Calculated properties

Within ωB97M-V/SMD//B3LYP-D4, the first transition state in the aqueous cleavage of the Ge-Ge bond of Ge(GeH3)2(OH)-GeH3 (a cluster model of germanium) by water (helped by H3PO4) (3 further explicit waters, etchant at 1 mol/L, direct path with no adduct; at this point: Ge-O forms, Ge-Ge breaks and 2 H transfers) is found to have a Wiberg bond index of the Ge–Ge bond to the leaving group of 0.16, an IAO partial charge of the central Ge of 0.81 e, an IAO charge on the leaving Ge of -0.36 e and a Wiberg bond order of the Ge–O bond being formed of 0.71.